Q: What does HSE06 give for Fe on In's site in bixbyite In2O3 [Ia-3] (charge +1, spin 2, on the In site with 6 O at a mean 2.19 Å, about C2 symmetry, nucleus: In with 6 O at 2.12 to 2.29 Å, 3.33 Å from the atom with the most spin, mean of 2 alike) (remark: the sign means little, as η is near 1)?
A: The quadrupolar coupling constant C_Q of ¹¹⁵In is 121 MHz and the η_EFG is 0.97.

Q: What does r2SCAN + harmonic transition-state theory give for Br migration by the interstitial mechanism in TiSi2 [Fddd] (at rest Br takes a site of Si and pushes that atom out, with a the shortest axis and c the longest, in the slowest direction, along [010]) (remark: not checked against measurements; the small cell strains the saddle, raising its energy; most of the impurity would be trapped at vacancies, so a measured diffusivity would be lower)?
A: The log10 of the diffusion coefficient in m²/s at 100 °C is -39.4, the log10 of the diffusion coefficient in m²/s at 400 °C is -25.1, the log10 of the diffusion coefficient in m²/s at 800 °C is -18.5, the activation energy for diffusion from the Arrhenius slope at 400 °C is 2.37 eV and the common logarithm of the diffusion frequency factor D₀ in m²/s at 400 °C is -7.4.

Task: estimate the r2SCAN+rVV10 result for the reaction TaCl5 → TaCl4* + Cl* at a full inhibitor layer of aniline (bound by aniline → C6H6N* + ½ H2; 2.6 per nm²) on Mo(110) (clean surface) (1.54 nm² of surface per supercell) (remark: an unconfirmed saddle; the inhibitors move aside, over an unknown barrier).
Answer: TS bond length of the reacting Ta–Cl pair 3.95 Å and TS bond length of the reacting Cl–Mo pair 3.52 Å

Q: What does DLPNO-CCSD(T)/CBS//B3LYP-D4 plus ωB97M-V/SMD solvation give for the aqueous oxidation of the Si-Si bond of Si(SiH3)2F-SiH3 (a cluster model of silicon) by HO2⁻ (3 further explicit waters, etchant at 1 mol/L, multistep oxidation) (remark: this method missed its lab check)?
A: The G_rel of the reactant complex (RC) at 25 °C, with the infinitely separated reactants set to zero is 27.9 kJ mol⁻¹, the relative Gibbs energy of intermediate 1 (adduct, 25 °C, separated reactants = 0) is 25.7 kJ mol⁻¹, the Gibbs energy of the second transition state relative to the separated reactants (Si-O forms and Si-O breaks, 25 °C) is 30.5 kJ/mol, the Gibbs energy of the second intermediate relative to the separated reactants (with the bond whole, 25 °C) is 19.7 kJ/mol, the Gibbs energy of the third transition state relative to the separated reactants (Si-O forms and Si-O breaks, 25 °C) is 23.4 kJ/mol and the G_rel of the 3rd intermediate (adduct, T = 25 °C, zero at isolated reactants) is -22.5 kJ mol⁻¹.

Q: What does ωB97M-V/SMD//B3LYP-D4 give for the third intermediate in the aqueous cleavage of the Si-O bond of SiF3-OSi(OH)3 (a cluster model of SiO2) by H2SO4 (3 further explicit waters, etchant at 1 mol/L, its parts already together, associative path; at this point: adduct)?
A: The Wiberg bond order between the central Si and the leaving O is 0.34, the central Si atomic charge (IAO) is 1.97 e and the IAO partial charge of the leaving oxygen atom is -0.82 e.

Q: What does harmonic transition-state theory on r2SCAN+rVV10//rev-vdW-DF2 give for decomposition of adsorbed Ir(CH2CHCH2)2 to adsorbed Ir(CH2CHCH2) and adsorbed CH2CHCH2 on the Ir(211) surface (remark: the same calculation in rev-vdW-DF2 missed its lab check on barriers)?
A: The log10 of the forward rate constant in s⁻¹ at 200 °C is 11.1, the log10 of the forward rate constant in s⁻¹ at 300 °C is 11.4, the log10 of the forward rate constant in s⁻¹ at 400 °C is 11.6 and the log10(k_rev/s⁻¹) at 300 °C, per site at unit coverages is 4.5.

Q: What does r2SCAN give for substitutional Si on the Ge site adjacent to an O vacancy defect in rutile germanium oxide [No. 136] (in the q = +2 charge state)?
A: The average Bader charge of 4 O atoms 1.9 Å from the defect center is -1.41 e, the QTAIM charge of a single O atom 2.8 Å away from the defect centre is -1.45 e, the mean net Bader charge of 2 germanium atoms located 2.9 Å from the center of the defect (algebraically lower of 2 site types there) is 2.51 e, the 2-atom average QTAIM charge for the higher-valued of 2 kinds of Ge site 2.9 Å from the defect centre is 2.57 e, the average Bader charge of 2 O atoms 3.1 Å from the defect center is -1.27 e and the average Bader charge of 5 O atoms 3.3 Å from the defect center is -1.27 e.

Task: estimate the r2SCAN+rVV10 result for (Ca, Si)-codoped w-AlN with Ca on 16.7% and Si on 16.7% of cation sites ((0001) film, -3% biaxial strain, one Al32Ca8Si8N48 SQS) (remark: this method missed its lab check).
Answer: electronic dielectric constant in the basal plane 4.45 and ε∞ (E ∥ c) 4.66

Task: estimate the r2SCAN+rVV10 result for the reaction Si-N + HF → Si-F + H-N of one molecule with one Si-N bond in amorphous Si3N4 (at one 1.66 Å bond picked for a low product, with the attacked Si bonded to 4 N, and the leaving N to 2 Si at an angle of 113° to the bond, in the product) (remark: a learned potential made the glass; the molecule splits at another bond first; the attacked bond doesn't fully break).
Answer: d(Si–N) between the attacked and leaving atoms 1.87 Å, distance between the attacked Si and the F of the molecule 1.70 Å, distance d(F–H) between the molecule's F and the H being transferred 3.93 Å and N(leaving)–H(transferred) distance 1.01 Å

Task: estimate the ωB97M-V//ωB97X-D3(BJ) result for the post-reactive complex for In(CH3)3 + Zn(C2H5)2 → In(C2H5)(CH3)2 + Zn(C2H5)(CH3) (ligand exchange, gas phase) (spin singlet) (remark: not checked against measurements).
Answer: H − H(separated reactants) at 298 K -33.4 kJ mol⁻¹

Q: What does r2SCAN-D4//ωB97X-D3(BJ) give for the dissociative attachment of a free electron to InF2Br (gas phase, products InFBr⁻ and F) (remark: not checked against measurements)?
A: The minimum energy thermochemically required for the reaction at 0 K is 1.22 eV.

Q: What does rev-vdW-DF2 give for substitutional Fe–S vacancy complex, with Fe at the W site, in freestanding monolayer 2H-WS2 (remark: such values missed their lab check)?
A: The transition level ε(0/-) measured from the VBM is 1.48 eV, the transition level ε(0/-) measured down from the CBM is 0.39 eV, the ε(0/-1) vs. vacuum is -4.45 eV, the transition level ε(-/2-) measured from the VBM is 2.89 eV, the transition level ε(-/2-) measured down from the CBM is -1.02 eV and the ε(-1/-2) vs. vacuum is -3.04 eV.

Q: What does PBEsol give for diffusion of the Al_In-v_In complex in cubic indium(III) phosphide [No. 216] (path: the lowest for long-range travel, charge -3)?
A: The migration energy ΔE_m is 1.90 eV.

Task: estimate the ωB97M-V/SMD//B3LYP-D4 result for the aqueous cleavage of the Hf-O bond of Hf(OH)3-OAl(OH)2(H2O) (a cluster model of doped or mixed HfO2) by HF (3 further explicit waters, etchant at 1 mol/L, a path on which the metal first binds the new group) (remark: this method missed its lab check; the metal has fewer neighbors than in many solids, so may react far more easily than its film; the metal may hold too few waters; ωB97M-V's barriers on metals are below measured ones; forms with a further bridge, which can be much lower, were left out).
Answer: gas-phase electronic contribution to the activation free energy at 25 °C 63.6 kJ mol⁻¹, implicit solvation contribution to the free energy barrier at 25 °C -23.3 kJ mol⁻¹, zero-point component ΔE_ZPE of the Gibbs activation energy at 25 °C 5.7 kJ mol⁻¹, thermal enthalpy term ΔH‡_therm of the Gibbs energy of activation at 25 °C -4.7 kJ mol⁻¹ and -TΔS term in the Gibbs free energy barrier at 25 °C 10.4 kJ mol⁻¹

Q: What does r2SCAN+rVV10 give for the reaction Mo(CO)3(cht·H)* + H2 → MoH(CO)3(cht·H)* + H* (with that H on an atom that held the fragment) on amorphous SiO2 with 4.1 OH per nm², carrying the product of O-H* + Mo(cht)(CO)3 → O-Mo(CO)3(cht·H)* (1.45 nm² of surface per supercell) (remark: a product has no bond to the surface, and might desorb; one patch of a glass that a learned potential made; other bonds change too; the reference surface relaxed to a lower form; the slab has a lower form)?
A: The r(H–O) for the bond formed, product structure is 0.98 Å and the r(Mo–H) for the bond formed, product structure is 1.72 Å.

Task: estimate the ωB97M-V/SMD//B3LYP-D4 result for H2O + Ge(OH)(SiH3)3 → Ge(OH)2(SiH3)2 + SiH4 (in water) (non-ionized species at 1 mol·L⁻¹ in pure water, solvent not modeled explicitly) (remark: checked against only a few measurements).
Answer: reaction free energy at 25 °C -26.0 kJ mol⁻¹ and electronic energy of reaction -8.1 kJ mol⁻¹